Computed values

brookite TiO2(100) (Pbca, free-standing slab, 6 cation layers), indices referred to a 9.2 × 5.4 × 5.1 Å cell, 1 O adsorbed as peroxide per 28 Å² surface cell on each side | PBEsol on r2SCAN+rVV10 geometries (remark: not checked against measurements; these methods wrongly put other TiO2 phases below rutile) | E_rel (refs. bulk P42/mnm rutile and free O2, 0 K) 296.2 meV per cation | energy of the parent bulk crystal relative to bulk rutile (P42/mnm) -41.9 meV per cation